DFT results

| Formula | Space group | Case | Functional | Remark | Defect formation energy [eV] |
|---|---|---|---|---|---|
| rhombohedral YGaSe2 | R-3m | neutral Y vacancy (V_{Y}), 28-atom cell, from the pure elements | vdW-DF-cx | doubtful: it includes the strain energy of another functional's geometry | 6.56 |
| Sr2Zn4GaSn3 | P-4m2 | neutral Zn vacancy (site 3 of 3), 30-atom cell, from the pure elements | r²SCAN | doubtful: it includes the strain energy of another functional's geometry | 0.61 |
| hexagonal Ti2MoAlC2 | P6_3mc | neutral Ti antisite on the Al site (Ti_{Al}), 48-atom cell, from the pure elements | r²SCAN | - | 0.90 |
| monoclinic In3Ga2Al3As8 | Cm | neutral Al antisite on the In site (Al_{In}) (site 2 of 3), 48-atom cell, from the pure elements | PET-OMAD-S (machine-learned potential) | - | -0.59 |
| alpha-PbO2-type MnF2 | - | neutral H at an interstitial site (H_{i}), 24-atom cell, F-rich | r²SCAN | - | 2.08 |
| orthorhombic MoNi2Si3 | Pmc2_1 | neutral Ni antisite on the Si site (Ni_{Si}) (9-fold site), 24-atom cell, from the pure elements | PBEsol | - | 2.54 |
| rhombohedral Bi4As3 | R-3m | neutral Bi vacancy (V_{Bi}) (6-fold site), 28-atom cell, Bi-rich | SevenNet-0 (machine-learned potential) | - | 0.45 |
| cubic SrTiO3 | Pm-3m | neutral O vacancy, 40-atom cell, from the pure elements | SCAN+rVV10 | doubtful: it includes the strain energy of another functional's geometry | 6.25 |
| hexagonal Au5Al | P-62m | neutral Al vacancy (V_{Al}), 36-atom cell, Au-rich | HSE06 | doubtful: it includes the strain energy of another functional's geometry | 0.55 |
| tetragonal B4P2AsSb | P-4m2 | neutral As vacancy (V_{As}), 32-atom cell, from the pure elements | LDA | doubtful: it includes the strain energy of another functional's geometry | 5.43 |
| trigonal Hf3Co2Ga4 | P3 | neutral Hf antisite on the Ga site (Hf_{Ga}) (12-fold site), 27-atom cell, from the pure elements | BEEF-vdW | doubtful: it includes the strain energy of another functional's geometry | 1.15 |
| tetragonal Sc3Pt2Au | P4/mmm | neutral Au antisite on the Sc site (Au_{Sc}) (8-fold site), 24-atom cell, from the pure elements | r2SCAN+SOC | - | 1.50 |
| triclinic CuAl7 | P1 | neutral Cu vacancy (V_{Cu}), 32-atom cell, Cu-rich | SevenNet-0 (machine-learned potential) | - | 0.57 |
| orthorhombic TiPtPd | Pnma | neutral Pt vacancy (V_{Pt}), 24-atom cell, from the pure elements | r2SCAN+SOC | doubtful: it includes the strain energy of another functional's geometry | 2.68 |
| cubic NbCo5 | F-43m | neutral B at an interstitial site (B_{i}), 24-atom cell, Nb-rich | HSE06 | doubtful: it includes the strain energy of another functional's geometry | 1.41 |
| BaCaGa | P4/nmm | neutral O interstitial, 24-atom cell, from the pure elements | PBEsol | - | -4.99 |
| monoclinic Y6C3Se2 | C2/m | neutral Se vacancy (V_{Se}), 33-atom cell, from the pure elements | PET-OMAD-S (machine-learned potential) | - | 4.30 |
| Zr5AlSb3 | P63/mcm | neutral Al vacancy, 36-atom cell, from the pure elements | PET-OMat-S (machine-learned potential) | - | 1.06 |
| orthorhombic InGa3As3Sb | Amm2 | neutral Ga vacancy (V_{Ga}) (next to 2 As and 2 Sb), 32-atom cell, from the pure elements | HSE06 | doubtful: it includes the strain energy of another functional's geometry | 3.19 |
| monoclinic K2H2MnOF5 | P2_1/m | neutral F vacancy (V_{F}) (next to 1 H and 1 Mn), 44-atom cell, from the pure elements | r²SCAN | not the ground state | 4.12 |
| orthorhombic Ta3Ru4Cu | Pmmm | neutral B at an interstitial site (B_{i}), 32-atom cell, from the pure elements | LDA | doubtful: it includes the strain energy of another functional's geometry | 0.11 |
| rhombohedral Cd2Zn3SSe4 | R3m | neutral Zn vacancy (V_{Zn}) (site 1 of 3), 30-atom cell, from the pure elements | r2SCAN+D3(BJ) | doubtful: it includes the strain energy of another functional's geometry | 3.82 |
| rhombohedral Mg2Cd3S5 | R3m | neutral S vacancy (V_{S}) (site 5 of 5), 30-atom cell, from the pure elements | PET-OMat-S (machine-learned potential) | - | 3.63 |
| tetragonal ScZr3Sn2 | P-4m2 | neutral Zr vacancy (V_{Zr}) (8-fold site), 24-atom cell, from the pure elements | r²SCAN | - | 1.10 |